Q: What does r2SCAN give for orthorhombic intermetallic Al5Sn (Cmmm)?
A: The ΔEf is 0.2 eV/atom.

Q: What does r2SCAN give for tetragonal Rb3KNa4S4 (rubidium potassium sodium sulfide) (I4mm)?
A: The ΔEf is -1.3 eV/atom.

Q: What does optB88-vdW give for tetragonal LaRu2In2B (lanthanum ruthenium indium boride) (P4/mmm)?
A: The computed Eg is 0.0 eV.

Q: What does HSE06 give for tetragonal TiSi3O8 (P-4) (lattice parameters set to GeSi3O8 values)?
A: The computed Eg is 6.6 eV.

Task: estimate the OFR2 result for tetragonal WSi (tungsten silicide) (P4/nmm) (uniaxial strain ε = +2% along [100]).
Answer: density of states N(E) averaged over approximately EF ± 0.2 eV 0.265 states/eV per atom, average electron speed at the Fermi level 4.475 10⁵ m/s, elastic strain energy 4.572 meV/atom and uniaxial stress (tension positive) 5.289 GPa

Task: estimate the PET-OMAD-S (machine-learned potential) result for InGa2PAs2 (Cm) (remark: without LO-TO splitting).
Answer: top zone-centre optical mode 343 cm^-1

Q: What does r2SCAN give for Zn4SSe3 (P3m1) (-1.5% biaxial strain in the (0001) plane, other dimensions held)?
A: The elastic strain energy is 5.138 meV/atom and the direction-averaged in-plane stress σip (positive for tension) is -2.586 GPa.

Q: What does LDA (VWN) give for KYTe2 (R-3m)?
A: The computed Eg is 1.2 eV.

Q: What does evGW@r²SCAN give for cubic intermetallic ZrAgIn (F-43m) (remark: doubtful: the gap is so narrow that the bands may be crossed or inverted)?
A: The computed Eg is 0.1 eV.

Q: What does PBEsol give for Ca2CN2Cl2 (C2/m)?
A: The volume per atom is 18 Å3/atom.

Q: What does PBEsol+DMFT give for rhombohedral Ba2SrRuS6 (barium strontium ruthenium sulfide) (R-3) (remark: not the ground state)?
A: The maximum dynamically screened moment of a d shell in the paramagnetic state is 1.362 Bohr magnetons and the max. instantaneous d moment is 1.986 Bohr magnetons.

Task: estimate the WC result for Ti3Ag (Pm-3n) (-1% biaxial strain in the (001) plane).
Answer: density of states N(E) averaged over approximately EF ± 0.2 eV 1.233 states/eV per atom